Simulation summary

* ScRhSi (space group #62), r2SCAN-optimized geometry with lattice parameters b < a < c: PBEsol product ρλ of resistivity and mean free path (constant mean free path, along a) 32.7 ×10⁻¹⁶ Ω m², product ρλ of resistivity and mean free path (constant mean free path, along b) 18.0 ×10⁻¹⁶ Ω m², product ρλ of resistivity and mean free path (constant mean free path, along c) 27.2 ×10⁻¹⁶ Ω m², product ρλ of resistivity and mean free path (constant mean free path, from the conductivity's mean over directions) 24.4 ×10⁻¹⁶ Ω m²
* Lu2Ir3Si5 (space group #72), relaxed using the r2SCAN functional, c the shortest axis and b the longest: r2SCAN product ρλ of resistivity and mean free path (constant mean free path, along a) 34.8 ×10⁻¹⁶ Ω m², product ρλ of resistivity and mean free path (constant mean free path, along b) 30.8 ×10⁻¹⁶ Ω m², product ρλ of resistivity and mean free path (constant mean free path, along c) 23.7 ×10⁻¹⁶ Ω m², product ρλ of resistivity and mean free path (constant mean free path, from the conductivity's mean over directions) 29.0 ×10⁻¹⁶ Ω m²
* TlCu4Se3 (space group #123), r2SCAN-relaxed structure: r2SCAN+SOC product ρλ of resistivity and mean free path (constant mean free path, along a) 23.3 ×10⁻¹⁶ Ω m², product ρλ of resistivity and mean free path (constant mean free path, along c) 122 ×10⁻¹⁶ Ω m², product ρλ of resistivity and mean free path (constant mean free path, from the conductivity's mean over directions) 31.9 ×10⁻¹⁶ Ω m²
* Zr5AlSb3 (space group P63/mcm), r2SCAN structure: r2SCAN+SOC product ρλ of resistivity and mean free path (constant mean free path, along a) 38.6 ×10⁻¹⁶ Ω m², product ρλ of resistivity and mean free path (constant mean free path, along c) 30.7 ×10⁻¹⁶ Ω m², product ρλ of resistivity and mean free path (constant mean free path, from the conductivity's mean over directions) 35.6 ×10⁻¹⁶ Ω m²
* Rh (space group #225): r2SCAN (VASP) (remark: not checked against measurements) product ρλ of resistivity and mean free path (constant mean free path) 3.26 ×10⁻¹⁶ Ω m²
* Al3Ir (space group P63/mmc), r2SCAN structure: LAK product ρλ of resistivity and mean free path (constant mean free path, along a) 34.6 ×10⁻¹⁶ Ω m², product ρλ of resistivity and mean free path (constant mean free path, along c) 19.7 ×10⁻¹⁶ Ω m², product ρλ of resistivity and mean free path (constant mean free path, from the conductivity's mean over directions) 27.6 ×10⁻¹⁶ Ω m²
* B2 LuZn, r2SCAN-relaxed structure: LAK product ρλ of resistivity and mean free path (constant mean free path) 11.1 ×10⁻¹⁶ Ω m²
* LuIr3B2 (space group #191): RPBE (remark: not checked against measurements; the phonons aren't converged; the lattice has imaginary phonons at 295 K in one or more functionals) product ρλ of resistivity and mean free path (constant mean free path, along a) 27.9 ×10⁻¹⁶ Ω m², product ρλ of resistivity and mean free path (constant mean free path, along c) 8.02 ×10⁻¹⁶ Ω m², product ρλ of resistivity and mean free path (constant mean free path, averaged over directions) 15.3 ×10⁻¹⁶ Ω m²
* HfPtGa (space group #190), r2SCAN-relaxed structure: LAK product ρλ of resistivity and mean free path (constant mean free path, along a) 85.7 ×10⁻¹⁶ Ω m², product ρλ of resistivity and mean free path (constant mean free path, along c) 19.3 ×10⁻¹⁶ Ω m², product ρλ of resistivity and mean free path (constant mean free path, from the conductivity's mean over directions) 39.9 ×10⁻¹⁶ Ω m²
* LaPdSb2 (space group #129), r2SCAN-relaxed structure: r2SCAN (remark: without dispersion, so weakly bound layers or chains may lie too far apart) product ρλ of resistivity and mean free path (constant mean free path, along a) 13.3 ×10⁻¹⁶ Ω m², product ρλ of resistivity and mean free path (constant mean free path, along c) 62.1 ×10⁻¹⁶ Ω m², product ρλ of resistivity and mean free path (constant mean free path, from the conductivity's mean over directions) 18.1 ×10⁻¹⁶ Ω m²
* NaTl (space group Fd-3m), r2SCAN structure: LAK (remark: the lattice has imaginary phonons at 295 K in one or more functionals) product ρλ of resistivity and mean free path (constant mean free path) 26.0 ×10⁻¹⁶ Ω m²
* TlCu2Te2 (space group I4/mmm), r2SCAN structure: LAK product ρλ of resistivity and mean free path (constant mean free path, along a) 18.7 ×10⁻¹⁶ Ω m², product ρλ of resistivity and mean free path (constant mean free path, along c) 109 ×10⁻¹⁶ Ω m², product ρλ of resistivity and mean free path (constant mean free path, from the conductivity's mean over directions) 25.8 ×10⁻¹⁶ Ω m²
* ScNi2Si2 (space group #139): HSE06 (remark: not checked against measurements) product ρλ of resistivity and mean free path (constant mean free path, along a) 11.8 ×10⁻¹⁶ Ω m², product ρλ of resistivity and mean free path (constant mean free path, along c) 6.24 ×10⁻¹⁶ Ω m², product ρλ of resistivity and mean free path (constant mean free path, averaged over directions) 9.12 ×10⁻¹⁶ Ω m²
* HfP2 (space group #62), r2SCAN-optimized geometry with lattice parameters b < a < c: PBEsol product ρλ of resistivity and mean free path (constant mean free path, along a) 41.4 ×10⁻¹⁶ Ω m², product ρλ of resistivity and mean free path (constant mean free path, along b) 65.7 ×10⁻¹⁶ Ω m², product ρλ of resistivity and mean free path (constant mean free path, along c) 105 ×10⁻¹⁶ Ω m², product ρλ of resistivity and mean free path (constant mean free path, from the conductivity's mean over directions) 61.4 ×10⁻¹⁶ Ω m²
* Zr5Sn3N (space group #193), r2SCAN-relaxed structure: HSE06 product ρλ of resistivity and mean free path (constant mean free path, along a) 32.9 ×10⁻¹⁶ Ω m², product ρλ of resistivity and mean free path (constant mean free path, along c) 18.6 ×10⁻¹⁶ Ω m², product ρλ of resistivity and mean free path (constant mean free path, from the conductivity's mean over directions) 26.2 ×10⁻¹⁶ Ω m²
* TiP-type HfP (space group #194), r2SCAN-relaxed structure: r2SCAN product ρλ of resistivity and mean free path (constant mean free path, along a) 21.7 ×10⁻¹⁶ Ω m², product ρλ of resistivity and mean free path (constant mean free path, along c) 37.6 ×10⁻¹⁶ Ω m², product ρλ of resistivity and mean free path (constant mean free path, from the conductivity's mean over directions) 25.3 ×10⁻¹⁶ Ω m²
* D022 Al3V (space group I4/mmm), D022 structure: RPBE (remark: not checked against measurements) product ρλ of resistivity and mean free path (constant mean free path, along a) 93.3 ×10⁻¹⁶ Ω m², product ρλ of resistivity and mean free path (constant mean free path, along c) 55.6 ×10⁻¹⁶ Ω m², product ρλ of resistivity and mean free path (constant mean free path, averaged over directions) 76.1 ×10⁻¹⁶ Ω m²
* D019 Al3Y (space group #194): RPBE (remark: not checked against measurements) product ρλ of resistivity and mean free path (constant mean free path, along a) 26.1 ×10⁻¹⁶ Ω m², product ρλ of resistivity and mean free path (constant mean free path, along c) 11.2 ×10⁻¹⁶ Ω m², product ρλ of resistivity and mean free path (constant mean free path, averaged over directions) 18.1 ×10⁻¹⁶ Ω m²
* HgIn (space group #166), r2SCAN-relaxed structure: LAK product ρλ of resistivity and mean free path (constant mean free path, along a) 9.05 ×10⁻¹⁶ Ω m², product ρλ of resistivity and mean free path (constant mean free path, along c) 7.48 ×10⁻¹⁶ Ω m², product ρλ of resistivity and mean free path (constant mean free path, from the conductivity's mean over directions) 8.46 ×10⁻¹⁶ Ω m²
* ScNiSi3 (space group #65), relaxed using the r2SCAN functional, c the shortest axis and b the longest: HSE06 product ρλ of resistivity and mean free path (constant mean free path, along a) 14.2 ×10⁻¹⁶ Ω m², product ρλ of resistivity and mean free path (constant mean free path, along b) 49.5 ×10⁻¹⁶ Ω m², product ρλ of resistivity and mean free path (constant mean free path, along c) 15.0 ×10⁻¹⁶ Ω m², product ρλ of resistivity and mean free path (constant mean free path, from the conductivity's mean over directions) 19.1 ×10⁻¹⁶ Ω m²
* NiAsSe (space group #198), r2SCAN-relaxed structure: r2SCAN+SOC product ρλ of resistivity and mean free path (constant mean free path) 16.4 ×10⁻¹⁶ Ω m²
* La3MgBi5 (space group #193), r2SCAN-relaxed structure: LAK (remark: without dispersion, so weakly bound layers or chains may lie too far apart) product ρλ of resistivity and mean free path (constant mean free path, along a) 37.2 ×10⁻¹⁶ Ω m², product ρλ of resistivity and mean free path (constant mean free path, along c) 22.5 ×10⁻¹⁶ Ω m², product ρλ of resistivity and mean free path (constant mean free path, from the conductivity's mean over directions) 30.5 ×10⁻¹⁶ Ω m²
* Cu2HfIn (space group #225), r2SCAN-relaxed structure: r2SCAN+SOC product ρλ of resistivity and mean free path (constant mean free path) 12.6 ×10⁻¹⁶ Ω m²
* D022-TiGa3 (space group #139): LAK (remark: not checked against measurements) product ρλ of resistivity and mean free path (constant mean free path, along a) 14.0 ×10⁻¹⁶ Ω m², product ρλ of resistivity and mean free path (constant mean free path, along c) 15.2 ×10⁻¹⁶ Ω m², product ρλ of resistivity and mean free path (constant mean free path, averaged over directions) 14.4 ×10⁻¹⁶ Ω m²
* fcc Ca (space group #225), r2SCAN-relaxed structure: r2SCAN product ρλ of resistivity and mean free path (constant mean free path) 12.7 ×10⁻¹⁶ Ω m²
* LuRu (space group Pm-3m), r2SCAN structure: HSE06 product ρλ of resistivity and mean free path (constant mean free path) 7.69 ×10⁻¹⁶ Ω m²
* L12 TiIr3, r2SCAN-relaxed structure: LAK product ρλ of resistivity and mean free path (constant mean free path) 8.42 ×10⁻¹⁶ Ω m²
* Y3Pd4 (space group #148), r2SCAN-relaxed structure: HSE06 product ρλ of resistivity and mean free path (constant mean free path, along a) 26.4 ×10⁻¹⁶ Ω m², product ρλ of resistivity and mean free path (constant mean free path, along c) 24.1 ×10⁻¹⁶ Ω m², product ρλ of resistivity and mean free path (constant mean free path, from the conductivity's mean over directions) 25.6 ×10⁻¹⁶ Ω m²
* MoTe2 (space group #11), r2SCAN-optimized geometry with lattice parameters b < a < c: PBEsol (remark: without dispersion, so weakly bound layers or chains may lie too far apart) product ρλ of resistivity and mean free path (constant mean free path, from the conductivity's mean over directions) 108 ×10⁻¹⁶ Ω m²
* ε1-Cu3Ge (space group Pmmn), with the a axis shorter than b: LAK (remark: not checked against measurements) product ρλ of resistivity and mean free path (constant mean free path, along a) 8.64 ×10⁻¹⁶ Ω m², product ρλ of resistivity and mean free path (constant mean free path, along b) 9.30 ×10⁻¹⁶ Ω m², product ρλ of resistivity and mean free path (constant mean free path, along c) 10.8 ×10⁻¹⁶ Ω m², product ρλ of resistivity and mean free path (constant mean free path, averaged over directions) 9.50 ×10⁻¹⁶ Ω m²
* BaCd2 (space group #74), r²SCAN geometry, a < b < c setting: PBEsol product ρλ of resistivity and mean free path (constant mean free path, along a) 25.1 ×10⁻¹⁶ Ω m², product ρλ of resistivity and mean free path (constant mean free path, along b) 32.7 ×10⁻¹⁶ Ω m², product ρλ of resistivity and mean free path (constant mean free path, along c) 31.2 ×10⁻¹⁶ Ω m², product ρλ of resistivity and mean free path (constant mean free path, from the conductivity's mean over directions) 29.3 ×10⁻¹⁶ Ω m²
* Sr3Ag2 (space group #148), r2SCAN-relaxed structure: r2SCAN+SOC product ρλ of resistivity and mean free path (constant mean free path, along a) 35.3 ×10⁻¹⁶ Ω m², product ρλ of resistivity and mean free path (constant mean free path, along c) 25.5 ×10⁻¹⁶ Ω m², product ρλ of resistivity and mean free path (constant mean free path, from the conductivity's mean over directions) 31.3 ×10⁻¹⁶ Ω m²